Task: estimate the PBEsol ΔSCF on r2SCAN+rVV10 geometries result for a surface Zr atom (bonded to 6 O, and to Cl of the adsorbate; 1.1 Å below the adsorbate-free surface's top heavy atom) beside the adsorbed product of the step O-H* + HfCl4 → O-HfCl3* + HCl on monoclinic ZrO₂(001) hydroxylated to 7.5 bridged OH groups/nm² (surface concentration Γ = 0.93 nm⁻²) (remark: its lab check passed, but had no case like this; the product may have lower forms; less sure for a transition metal in a compound).
Answer: Zr 3d5/2 core-level shift with respect to the substrate line -0.05 eV